## Co (Fm-3m), densely packed step exposing a triangular microfacet (step B) on the (111) facet, unreconstructed, one layer high, from the vicinal (221) surface with terraces 7.1 Å wide
r2SCAN+rVV10 on rescaled PBEsol geometries results
remark: such dipoles came out smaller than the few measured ones
dipole moment per step-edge period μ_step (positive for a work function decrease): 0.211 D